DFT results

We ran HSE06 on a F–As defect pair (F_i–As_Si) in alpha-quartz silica (P3221, no. 154) (charge -1, spin 1/2, about C1 symmetry, nucleus: O with 1 Si at 1.60 Å and 1 As at 1.86 Å, 1.86 Å from the atom with the most spin) (remark: this charge is never the stable one) and found that its isotropic ¹⁷O hyperfine coupling a is -79.8 MHz, its axial ¹⁷O hyperfine coupling b (A∥ = a + 2b) is -21.7 MHz, its quadrupole coupling eQVzz/h of ¹⁷O is -6.19 MHz, its field-gradient asymmetry η is 0.58, its net spin on the atom (in its Voronoi cell) is 0.130 electrons and its net s spin on the atom (in its PAW sphere) is 0.010 electrons.